First-principles data

r2SCAN predicts that the (100) facet of TaNiP in Pnma, orthorhombic (d_slab = 6.0 Å) has an electron work function of 4.98 eV.

PBEsol predicts that the (110) facet of TiNi₄ in I4/m, tetragonal (d_slab = 4.0 Å) has an electron work function of 4.69 eV.

HSE06 predicts that a (110) film of NiAlP (about 12 Å thick (on the ordered crystal's own axes), with Ga for the outermost Al) has an electron work function of 4.51 eV.

BEEF-vdW gives the (101) facet of IrNiSn₄ in P4/mmm, tetragonal (d_slab = 7.2 Å) an electron work function of 4.39 eV.

HSE06 predicts that the (110) facet of TiMoSn in I4/mmm, tetragonal (d_slab = 4.4 Å) has an electron work function of 4.12 eV.

Experimentally, USi2 (phase not stated) has a work function of 3 eV (thermionic emission). r2SCAN+SOC predicts that the (100) facet of USi₂ in I4₁/amd, tetragonal (d_slab = 7.7 Å) has an electron work function of 3.83 eV.

PBEsol predicts that the (101) facet of ordered In₀.₅Ga₀.₅Te in I4/mcm, tetragonal (d_slab = 13.0 Å) has an electron work function of 4.18 eV.

HSE06 predicts that the (010) surface of Sc3NiZn2 in Cmmm (6.9 Å film) has an electron work function of 4.01 eV.

rVV10 predicts that a nanosheet of VSnSe₄ in C2/m, monoclinic (number of layers: 2) has an electron work function of 5.60 eV.

N12 gives a nanosheet of TaPdNiTe₃ in P2₁/m, monoclinic (number of layers: 2) an electron work function of 4.25 eV.

HSEsol predicts that the (100) facet of Pt₂Ni₈Ga in C2/m, monoclinic (d_slab = 12.3 Å) has an electron work function of 4.66 eV.

r2SCAN predicts that a neutral vacancy on the Se sublattice (VSe) (site 1 of 4) in a sheet of Hf₃TaSe₈ (supercell of 36 atoms) has an electron work function of 4.87 eV.

HSE06 predicts that the (101) facet of MoPt₅Cu₄ in P4/mmm, tetragonal (d_slab = 8.2 Å) has an electron work function of 4.89 eV.

HISS predicts that the (311) facet of La₃Sb in Pm-3m, cubic (d_slab = 8.9 Å) has an electron work function of 2.79 eV.

In experiments on TaB (Cmcm), the work function is 2.9 eV. r2SCAN predicts that the (100) surface of TaB in Cmcm (8.2 Å film) has an electron work function of 4.26 eV.

HSE06 predicts that the (10-10) facet of CaIr₂RhAl₄ in R-3m, rhombohedral (d_slab = 6.1 Å) has an electron work function of 3.06 eV.

r2SCAN gives the (10-10) facet of Ta₃W₄Mo₂ in P-3m1, trigonal (d_slab = 7.8 Å) an electron work function of 4.06 eV.

PBEsol gives the (001) facet of SrZnGa₂ in Cmcm, orthorhombic (d_slab = 10.1 Å) an electron work function of 4.00 eV.

BEEF-vdW gives the (110) facet of Ta₃WMo in C2/m, monoclinic (d_slab = 8.6 Å) an electron work function of 4.47 eV.

r2SCAN predicts that the (010) facet of TiIrO₄ in Pmn2₁, orthorhombic (d_slab = 9.1 Å) has an electron work function of 6.24 eV.

r2SCAN+SOC predicts that the (11-20) facet of Hf₂InN in R3m, rhombohedral (d_slab = 8.0 Å) has an electron work function of 3.49 eV.

HSE06 gives the (001) surface of La4YSe5 in I4/m (6.0 Å film) an electron work function of 2.68 eV.

r2SCAN gives the (100) facet of HfPdGa₂ in Pnma, orthorhombic (d_slab = 9.8 Å) an electron work function of 4.30 eV.

PBEsol gives the (110) facet of NbFe₄Pt₅ in P4/mmm, tetragonal (d_slab = 7.7 Å) an electron work function of 4.93 eV.

r2SCAN predicts that the (110) surface of V2MnRu3 in P4/mmm (8.5 Å film) (remark: not the ground state; doubtful) has an electron work function of 4.77 eV.

HSE06 predicts that the (100) facet of PdGeBi in C2/m, monoclinic (d_slab = 4.4 Å) has an electron work function of 4.01 eV.

r2SCAN-L gives the (11-20) surface of ZrAuGa in P-6m2 (8.7 Å film) an electron work function of 4.33 eV.

PBEsol gives the (110) surface of Sc2IrPt in P4/mmm (6.8 Å film) an electron work function of 4.03 eV.

HSEsol+SOC predicts that the (001) facet of NiGe in P4/nmm, tetragonal (d_slab = 14.4 Å) has an electron work function of 4.73 eV.

HSE06 gives the (010) surface of Pt5Cu7 in C2/m (12.1 Å film) an electron work function of 4.75 eV.

PBEsol gives the (11-20) facet of BaIrGa₂ in R-3m, rhombohedral (d_slab = 4.3 Å) an electron work function of 2.68 eV.

r2SCAN predicts that the (100) facet of NbMoO₄ in I-4m2, tetragonal (d_slab = 7.9 Å) has an electron work function of 3.80 eV.